DFT results

Task: estimate the transition-state theory on RPBE with PBEsol's prefactor result for a single Co adatom at a B step (with a triangular microfacet) of Zr(0001) (remark: the same calculation in r2SCAN+rVV10 missed its lab check on barriers; the program warned about an electronic state; functionals disagree on its spin; the slab's magnetism may be an artefact).
Answer: rate per path of hopping on the terrace (25 °C) 8e+07 s⁻¹, rate per path of hopping on the terrace (100 °C) 7.2e+08 s⁻¹, rate per path of hopping on the terrace (250 °C) 8.8e+09 s⁻¹ and rate per path of hopping on the terrace (400 °C) 3.5e+10 s⁻¹

Task: estimate the r²SCAN+rVV10 result for a free-standing (-111) slab of monoclinic (P21/c) ZrO2 with 6 cation layers (Zr-site Sc doping at mid-thickness, 2 Sc and 1 vacant O site per 44 Å² of film, uncapped) (remark: not checked against measurements).
Answer: mean change on doping in the bond vectors of cation layer 1 (counted from the surface, mean of both faces) 0.04 Å, mean change on doping in the bond vectors of cation layer 2 (counted from the surface, mean of both faces) 0.06 Å and mean change on doping in the bond vectors of cation layer 3 (counted from the surface, mean of both faces) 0.26 Å